Calculated properties

rhombohedral Ti$_2$S$_3$ [R$\bar{3}$c] by r²SCAN → shear modulus G 60.8 GPa, E 152 GPa, Poisson's coefficient ν 0.25, density 3.57 g cm⁻³, bulk modulus −V(∂P/∂V) 102 GPa, universal elastic anisotropy (A$_U$) 0.30; vs experimental value: Ti2S3 (hexagonal): density = 3.56 g/cm³
tetragonal Ca$_2$RhAuN [P4/mmm] by r²SCAN → shear modulus G 45.7 GPa, E 117 GPa, Poisson's coefficient ν 0.28, density 6.92 g cm⁻³, bulk modulus −V(∂P/∂V) 79.0 GPa, universal elastic anisotropy (A$_U$) 1.6
V4Zn [I4/mmm] by r²SCAN → shear modulus G 49.2 GPa, E 132 GPa, Poisson's coefficient ν 0.34, density 6.51 g cm⁻³, bulk modulus −V(∂P/∂V) 134 GPa, universal elastic anisotropy (A$_U$) 0.40
monoclinic La$_4$GaTe$_3$ [P2/c] by r²SCAN+rVV10 → shear modulus G 29.7 GPa, E 75.6 GPa, Poisson's coefficient ν 0.27, density 6.26 g cm⁻³, bulk modulus −V(∂P/∂V) 55.2 GPa, universal elastic anisotropy (A$_U$) 2.2